DFT results

glassy HfScOx (Hf:Sc = 65:35) was studied in r2SCAN with HSE06's shift (remark: a learned potential made the glass), where its calculated Tauc bandgap E_g equals 5.50 eV and its optical constant n at 633 nm equals 2.075.
Within r2SCAN+rVV10, amorphous Hf62Sr38 oxide (remark: a learned potential made the glass) is found to have a density of 7.380 g/cm^3, a Young's modulus of 97.0 GPa, a mean coordination of the cations of 6.32, a mean nearest-neighbour bond distance of 2.289 Å and a formation energy per atom of -3.59 eV/atom.